{"compound": "2H-aluminum nitride", "system": "Ti–H complex (Ti(Al)–H(i)), net spin moment: 0 μB for charge 0, 1 μB for charge -1", "method": "HISS", "remark": "such barriers missed their lab check, and real ones can be far lower", "electron capture barrier from Marcus theory (initial charge state 0) [eV]": 0.63}
{"compound": "Mo2C (dimolybdenum carbide)", "space_group": "Pbcn", "system": "Ir hopping between interstitial positions, b > c > a", "method": "r²SCAN", "remark": "not checked against measurements; a lower, disordered structure isn't counted", "diffusion barrier along [001] [eV]": 0.80, "activation energy for migration in three dimensions [eV]": 1.40, "solution energy at the highest saddle point, relative to bulk Ir [eV]": 6.34}
{"compound": "β-Si3N4 (0001) facet functionalized with OH at 6.0/nm² and NH at 6.0/nm²", "system": "C atom (in C12H33HfN4; bonded to 2 H, N and C; one of 4 alike) of reacted Hf(NEtMe)4 (turned into C12H33HfN4 (with H from the slab, on O)), θ = 0.67 nm⁻²", "method": "r2SCAN ΔSCF on r2SCAN+rVV10 geometries", "remark": "not checked against measurements; the surface is metastable, as it has a lower form; other products may be lower", "C 1s binding energy shift relative to C bonded to 2 H, N and C in gas-phase Hf(NEtMe)4 [eV]": 0.18, "initial-state effect on the C 1s BE shift, referenced to C with 2 H, N and C neighbours in gas-phase tetrakis(ethylmethylamido)hafnium [eV]": 0.98, "final-state (screening) contribution to the C 1s core-level shift relative to C bonded to 2 H, N and C in gaseous Hf(NEtMe)4 [eV]": -0.80}
{"compound": "HfZrO4 (HZO)", "space_group": "P2_1", "system": "Cr interstitial (Cr(i)), ordered phase of the alloy", "method": "r²SCAN", "r_min(Cr–O), charge state q = +5 [Å]": 1.71, "r_min(Cr–O), charge state q = +4 [Å]": 1.83, "r_min(Cr–O), charge state q = +3 [Å]": 1.89, "r_min(Cr–O), charge state q = +2 [Å]": 1.93, "r_min(Cr–O), charge state q = -1 [Å]": 1.96, "r_min(Cr–O), charge state q = -2 [Å]": 2.00}
{"compound": "In-Zn-O in the amorphous phase (In:Zn at. ratio 2:1)", "system": "O atom (bonded to 1 In and 3 Zn; 3.19 Å from the defect) at interstitial H (charge -1; as a hydroxyl; nearest metals In at 2.4 Å, In at 2.6 Å, Zn at 2.7 Å, Zn at 2.7 Å and In at 2.8 Å)", "method": "HSE06 on r2SCAN geometries", "remark": "such values missed their lab check; a learned potential made the glass; it may ionize in a larger cell; metals trap two of the electrons, and in HSE06 such forms are almost never as stable as charge +1", "electric quadrupole coupling constant C_Q of the O-17 nucleus [MHz]": 1.43}
{"compound": "glassy InGaZnO4", "system": "H atom (neighbours Zn at 1.78 Å (which has 3 O), In at 1.92 Å (5 O); nearest O at 2.59 and 2.71 Å) at an O vacancy holding one H (charge 0; as H on metal; the missing O was bonded to 1 In, 1 Ga and 2 Zn; nearest metals Ga at 2.0 Å, Zn at 2.2 Å, In at 2.3 Å, Zn at 2.4 Å and In at 3.5 Å)", "method": "LAK on r2SCAN geometries", "remark": "a learned potential made the glass; it may ionize in a larger cell; this form is never the stable one in HSE06", "s-channel spin population in the atom's projector augmented-wave sphere [electrons]": 0.017}
{"compound": "adsorbate-free Cu(100)", "system": "C atom (bonded to H, 2 C and Ru; one of 4 alike) of intact adsorbed Ru(EtCp)2, θ = 0.99 nm⁻²", "method": "PBEsol ΔSCF on r2SCAN+rVV10 geometries", "remark": "not checked against measurements; partly dissociated, with a bond stretched by over 18%; a charge-transfer final state, so the main line may lie higher", "core-level C 1s binding-energy shift (relative to C bonded to H, 2 C and Ru in gaseous Ru(EtCp)2, a mean over 4 such atoms, after adding the adsorbate-free surface's work function) [eV]": -0.37}
{"compound": "Ga-Zn-O in the amorphous phase (Ga:Zn at. ratio 2:1)", "system": "O atom (bonded to 2 Ga and 1 Zn; 2.89 Å from the defect) at interstitial H (charge -1; as a hydroxyl; nearest metals Ga at 2.4 Å, Ga at 2.4 Å, Ga at 2.6 Å, Ga at 2.9 Å and Ga at 3.0 Å)", "method": "HSE06 on r2SCAN geometries", "remark": "such values missed their lab check; a learned potential made the glass; metals trap two of the electrons; includes a lasting rearrangement of the glass", "electric quadrupole coupling constant C_Q of the O-17 nucleus [MHz]": 4.39}
{"compound": "monoclinic gallium(III) oxide", "system": "Se dopant on an O site (Se(O)), threefold O site, two Ga_oct nearest neighbors, charge +2, off-center Se relaxation", "method": "r²SCAN", "3rd shortest Se–Ga distance, counting neighbors of Se and of its unrelaxed position [Å]": 2.70, "Se–Ga bond-stretching force constant (3rd closest Ga atom among the neighbours of Se and of its original site) [eV/Å²]": 2.2}
{"compound": "reaction Al(CH3CH(CH2)CH3)3* → Al(CH3CH(CH2)CH3)2* + CH3CH(CH2)CH3* on Al/Ni-terminated NiAl(110) precovered with 1.8 PF3 per nm²", "system": "simulation cell of 1.64 nm² in the surface plane", "method": "rev-vdW-DF2", "remark": "this method missed its lab check on clean surfaces' barriers; the saddle has no imaginary mode on a rigid slab", "saddle-point energy with respect to the gaseous reactant [eV]": -1.24}
{"compound": "wurtzite Zn0.67Mg0.33O with S on 8.33% of the anion sites", "system": "stress-free, one quasi-random Zn32Mg16O44S4 cell", "method": "r²SCAN", "remark": "not checked against measurements", "ε⊥^S (static, E ⊥ c)": 7.64, "static k value along c at fixed strain": 8.71}
{"compound": "α-aluminum oxide", "system": "Nb dopant on an Al site (Nb(Al)), net spin moment: 0 μB for charge +2, 1 μB for charge +1", "method": "HSE", "charge-state transition level (+2/+1) referenced to the VBM [eV]": 3.57, "charge-state transition level (+2/+1) under the CBM [eV]": 4.54}
{"compound": "hexagonal lanthana", "space_group": "P-3m1", "system": "Hf–Hf complex (Hf(La)–Hf(La)), charge +1, spin 1/2, about C1 symmetry, nucleus: O with 1 Hf at 2.02 Å and 3 La at 2.46 to 2.72 Å, part of the defect, 2.02 Å from the atom with the most spin", "method": "HSE", "remark": "this charge is never the stable one", "¹⁷O isotropic hyperfine coupling constant [MHz]": -9.32, "¹⁷O dipolar hyperfine coupling T (A∥ = a_iso + 2T) [MHz]": -1.05, "oxygen-17 quadrupole coupling constant (QCC) [MHz]": 0.93, "η": 0.64, "Voronoi atomic spin population ρ [electrons]": 0.009, "net s-electron spin within the atom's projector augmented-wave sphere [electrons]": 0.001}
{"compound": "antipolar orthorhombic (Pbca) HfO2 with Sc on 6.25% of the cation sites and compensating vacancies on 1.56% of the O sites", "system": "clamped to the polar phase's (111) plane at +2% biaxial strain, in its own lowest orientation, one quasi-random Hf30Sc2O63 cell", "method": "r2SCAN+rVV10", "remark": "not checked against measurements", "shortest edge length of the pseudo-cubic unit cell [Å]": 5.049, "bpc (apc ≤ bpc ≤ cpc) [Å]": 5.090, "largest of the three pseudocubic cell lengths [Å]": 5.269}
{"compound": "TaN (tantalum nitride)", "space_group": "Fm-3m", "system": "free-standing 1.02 nm diameter [110] nanowire, Ta12N12 per period, 24 atoms in total", "method": "PBEsol on rescaled r2SCAN geometries", "largest atomic moment, m_max [μB]": 0.35, "min. on-site moment μ_min (negative if antiparallel to μ_max) [μB]": -0.02, "net total of the atom-resolved magnetic moments (24-atom cell) [μB]": 0.68}
{"compound": "reaction Al(CH3CH(CH2)CH3)3* → Al(CH3CH(CH2)CH3)2* + CH3CH(CH2)CH3* on Al-terminated θ-CuAl2(001) precovered with 5.5 I per nm²", "system": "simulation cell of 1.83 nm² in the surface plane", "method": "optB88-vdW//rev-vdW-DF2", "remark": "the same calculation in rev-vdW-DF2 missed its lab check on clean surfaces' barriers; the surface itself rearranges; the layer rearranges into a higher form than its reference, and a lower one may exist; the search may have missed a lower arrangement of the layer; only an estimate, as no saddle converged", "saddle-point energy with respect to the gaseous reactant [eV]": -0.26}
{"compound": "3R-molybdenum disulphide", "space_group": "R3m", "system": "Be dopant on a Mo site (Be(Mo))", "method": "r2SCAN+rVV10", "beryllium Bader net charge at a total defect charge of 0 [e]": 1.67}
{"compound": "reaction IrF6* → IrF5* + F* on Si-terminated IrSi(011) (axes b < a < c) precovered with 7.6 CH3 per nm²", "system": "simulation cell of 1.57 nm² in the surface plane", "method": "optB88-vdW//rev-vdW-DF2", "remark": "the same calculation in rev-vdW-DF2 missed its lab check on clean surfaces' barriers; the layer rearranges into a higher form than its reference, and a lower one may exist", "activation barrier relative to the adsorbed reactant [eV]": 0.21}
{"compound": "one H substituting for O in amorphous In-W-Zn oxide (In:W:Zn = 3:1:2)", "method": "HSE06 (relaxed in HSE06)", "remark": "a learned potential made the glass; not checked against measurements; the RPA puts such levels lower in energy; single trapped electrons weren't searched, and may be lower in hybrids; at some sites another trap is over 1 eV lower", "SD of the (+1/-1) CTL over sites [eV]": 0.31, "standard deviation among sites of the charge-state transition level (+1/-1), after any energetically downhill hop in either charge state [eV]": 0.33}
{"compound": "elementary step N2H4* ⟶ NH2NH* + H* on a Ru(10-15) surface precovered with trimethylenemethane, C(CH2)3, at 2.2 nm⁻²", "system": "1.35 nm² cell, tmm: trimethylenemethane", "method": "optB88-vdW//rev-vdW-DF2", "remark": "the same calculation in rev-vdW-DF2 missed its lab check on clean surfaces' barriers; the layer has a lower arrangement that the search missed; counts from the reactant's rearranged layer; the search may have missed a lower arrangement of the layer", "ΔΔE_TS (covered − clean, each vs. gas phase) [eV]": 0.11}
{"compound": "missing O atom near the interface of a HfSiO4 film on Si(001)", "system": "5.6 Å into the amorphous HfSiO4 film, measured from interface 1 (top (001) surface of Si in contact with HfSiO4), mixed-coordination site (1 Hf, 1 Si)", "method": "HSE", "remark": "one site in one model", "net spin magnetic moment in charge state +1 [μB]": 1, "shortest distance between neighboring atoms across the vacancy, Si-Hf, charge state +1 [Å]": 3.84, "maximum on-site spin moment from Hirshfeld partitioning, on Si, charge state +1 [μB]": 0.57}
{"compound": "3C-silicon carbide", "system": "Cu dopant on a Si site (Cu(Si)), net spin moment: 2 μB for charge -1, 1 μB for charge -2", "method": "DD-r2SCAN", "remark": "the spin is unsure; such values missed their lab check", "relaxation energy in charge state -1, from the equilibrium geometry of charge state -2 [eV]": 0.27, "Huang–Rhys factor for lattice relaxation after the charge-state change -2 → -1, evaluated in charge state -1": 4.2, "effective vibrational energy ħΩ of the charge -1 state along the -1/-2 configuration coordinate [meV]": 54, "relaxation energy in charge state -2, from the equilibrium geometry of charge state -1 [eV]": 0.27, "Huang–Rhys factor for lattice relaxation after the charge-state change -1 → -2, evaluated in charge state -2": 4.2, "effective vibrational energy ħΩ of the charge -2 state along the -1/-2 configuration coordinate [meV]": 55}
{"compound": "reaction SiH2I2* → SiHI2* + H* on Ni-terminated δ-Ni2Si(100) (axes b < a < c) precovered with 2.9 PF3 per nm²", "system": "simulation cell of 1.05 nm² in the surface plane", "method": "harmonic transition-state theory on RPBE//rev-vdW-DF2", "remark": "the layer rearranges into a higher form than its reference, and a lower one may exist; a pose with a barely broken bond is lower; an adsorbate has partly split; an adsorbed state may be short-lived; it may split as it lands", "decadic logarithm of the forward rate coefficient in s⁻¹ at 200 °C": 13.0, "decadic logarithm of the forward rate coefficient in s⁻¹ at 300 °C": 13.1, "decadic logarithm of the forward rate coefficient in s⁻¹ at 400 °C": 13.1}
{"compound": "o-hafnia", "space_group": "Pca2_1", "system": "Y–H complex (Y(Hf)–H(i)), charge +1, spin 1/2, about C1 symmetry, nucleus: Hf with 7 O at 2.09 to 2.25 Å, 2.1 Å from the atom with the most spin", "method": "HSE", "remark": "the electron may be partly the host's own; the isotropic part lacks core polarization", "hafnium-177 hyperfine interaction tensor eigenvalue closest to zero [MHz]": -17.6, "¹⁷⁷Hf principal hyperfine coupling constant (middle by magnitude) [MHz]": -17.9, "largest-magnitude principal value of the ¹⁷⁷Hf hyperfine tensor [MHz]": -19.7}
{"compound": "oxidative attack of H2O2 on the In–N bond of the InCl2(H2O)–NH2 cluster model of InN in water", "system": "3 extra explicit H2O, [etchant] = 1 M, multistep oxidation pathway", "method": "ωB97M-V/SMD//B3LYP-D4", "remark": "this method missed its lab check; includes the metal's uptake of water; the metal may hold too few waters", "Gibbs free energy of the reactant complex relative to the separated reactants at 25 °C [kJ mol⁻¹]": -8.5, "relative Gibbs energy of TS1 (In-O bond forming and H transfer, 25 °C, separated reactants taken as zero) [kJ mol⁻¹]": 31.8}
{"compound": "diffusion of the pair of substitutional Al and a vacancy on Si sites along the (113) twin boundary in C54 TiSi2", "system": "with a the shortest axis and c the longest", "method": "r²SCAN", "remark": "not checked against measurements", "point-defect segregation energy from bulk TiSi2 (negative if exothermic) [eV]": -2.38}
{"compound": "polar orthorhombic HfO2 (space group 29) with cation-site Be at 3.12% and compensating O vacancies on 1.56% of the O sublattice", "system": "in-plane lattice fixed to the polar phase's (001) plane at +2% biaxial strain, most stable orientation of this phase, one Hf31BeO63 special quasirandom structure", "method": "r2SCAN+rVV10", "remark": "not checked against measurements", "energy difference from the polar Pca2_1 film, E − E_film(Pca2_1) [meV per formula unit]": -5.3}
{"compound": "V2N (divanadium nitride)", "space_group": "P-31m", "system": "Fe dopant on a N site (Fe(N)), most stable of the symmetry-inequivalent sites", "method": "RPBE on r2SCAN geometries", "remark": "not checked against measurements", "Fe impurity formation energy, referenced to bulk Fe and N2 [eV]": 4.81}
{"compound": "α-cristobalite SiO2(101) slab terminated by 2.4 Me3SiO and 2.4 OH groups per nm² of surface", "system": "O atom (in a molecule with no bond to the surface; bonded to H and C; donating an H bond to O) of intact adsorbed EtCOOH, θ = 0.61 nm⁻²", "method": "r2SCAN ΔSCF on r2SCAN+rVV10 geometries", "remark": "its lab check passed, but had no case like this; one of several forms of this termination; at best metastable, as a reacted form is lower", "EB(O 1s) (adsorbate-free surface E_vac = 0, calibrated to one experimental line) [eV]": 538.42, "O 1s core-level shift with respect to the substrate line [eV]": 1.15, "initial-state O 1s chemical shift referenced to the substrate signal [eV]": 0.94, "final-state component of the O 1s CLS (referenced to the substrate line) [eV]": 0.21}
{"compound": "bare VN(100) surface", "system": "recoil ejection of N from the surface, N recoil perpendicular to and away from the surface, site 0.09 Å below the outermost atom, 5 N–V surface bonds, cell area 0.67 nm², 0 K", "method": "r²SCAN", "remark": "not checked against measurements; r2SCAN probably overstates the slab's magnetism", "frozen-geometry removal energy E_rem of neutral N [eV]": 7.15}
{"compound": "amorphous SnO2", "system": "reaction Sn-O + NH3 → Sn-NH2 + H-O of one molecule with one Sn-O bond, at one 2.12 Å bond picked as typical, with the attacked Sn bonded to 6 O, and the leaving O to 4 Sn at angles of 95°, 100° and 117° to the bond", "method": "r2SCAN+rVV10", "remark": "barely checked against measurements; a learned potential made the glass; other bonds change too; probably about 0.2 eV too low, to judge by coupled cluster on molecules; the search is unsure in glasses with a metal", "reaction barrier measured from the free molecule and the empty glass [eV]": 2.61}
{"compound": "bare CoSi2(111), ending in a Si-Co-Si trilayer", "system": "ordered monolayer of the amine C8H19N (R-NH2 → RNH2*, R = octyl), 2-molecule cell, 5.47 molecules/nm²", "method": "r2SCAN+rVV10 on rev-vdW-DF2 geometries", "remark": "this kind of calculation missed its lab check; such changes were mostly too negative; not every molecule is bonded to the surface", "Φ_coated − Φ_uncoated [eV]": -2.80}